monoclinic As2Ca3PS3Y3 (Cm, monoclinic)
functional: r2SCAN meta-GGA
harmonic average of the effective mass of holes over crystal directions: 0.432 m₀
G_H: 47.78 GPa
Hill-averaged Young's modulus: 116.0 GPa
enthalpy of mixing ΔH_mix from the R3m end members CaYAsS and CaYPS: 1.006 meV per atom
Voigt-Reuss-Hill Poisson ratio ν_VRH: 0.214
longitudinal wave velocity of the polycrystalline aggregate: 5.849 km s⁻¹